First-principles data

Calculations on Ge5Se3Te2 [C2/m] (at 1.5 GPa) with MACE-MPA-0 (machine-learned potential) yield a volume per atom of 23.7 Å³/atom.

Calculations on tetragonal LaAlTa2O8 [#82] with TPSS yield a hole conductivity effective mass (directional harmonic mean) of 1.580 m0.

Calculations on monoclinic AuCdAlTe3 [#8] with PBEsol yield a volumetric mass density of 6.395 g/cm³, an average nearest-neighbor distance of 2.668 Å, an a-axis length of 14.69 Å, a unit-cell parameter b of 4.458 Å, a lattice parameter c of 6.314 Å and a lattice angle β of the conventional cell of 115.4 degrees.

With r2SCAN, we obtain for tetragonal Nb4P5 [#87] a mean density of states in a window of roughly ±0.2 eV centred on EF of 0.516 states/eV per atom.

With rVV10, we obtain for triclinic C10H12N2O4 [#2] a computed energy band gap of 4.04 eV.

With r2SCAN, we obtain for trigonal Mn3NbZn8 [#156] (under 15 GPa pressure) a mean density of states in a window of roughly ±0.4 eV centred on EF of 0.430 states/eV per atom, a spin polarization near the Fermi level of -32.79 % and a largest atomic spin magnetic moment of 3.792 μ_B.

Calculations on tetragonal NaLaHf2O6 [#123] with r2SCAN yield a volume per atom of 13.5 Å³/atom.

With r2SCAN+rVV10, we obtain for hexagonal TiMnInC [#186] a net spin moment of 0.79 μ_B/atom.

Calculations on triclinic C36H22Br3N10 [#2] with HISS yield a computed energy band gap of 0.55 eV.

With PET-OMat-S (machine-learned potential), we obtain for orthorhombic MgGe6 [#63] (remark: without LO-TO splitting) a maximum zone-center phonon frequency (no LO-TO splitting) of 261 cm⁻¹.

Calculations on cubic LiScPdNi [#216] (at the lattice parameters of MgScPdNi) with PBEsol yield a net spin moment of 0.00 μ_B/atom.

With LDA, we obtain for Cs4Ca2Cl4IBr3 [Amm2] (-0.5% uniaxial strain along [010]) a computed smallest direct gap of 4.114 eV.

With EV93, we obtain for tetragonal Sr3NiN2O [#123] (+0.75% equibiaxial strain in (001)) a largest atomic spin magnetic moment of 1.019 μ_B.

Calculations on NaFeP [P4/nmm] with r2SCAN-L yield an E_f of -0.48 eV/atom.

Calculations on cubic TiWMn4 [#216] with PBEsol yield an E_f of -0.20 eV/atom.

With PBEsol, we obtain for orthorhombic Ga4As3Bi [#38] (Imm2 atomic arrangement) an E_f of -0.18 eV/atom.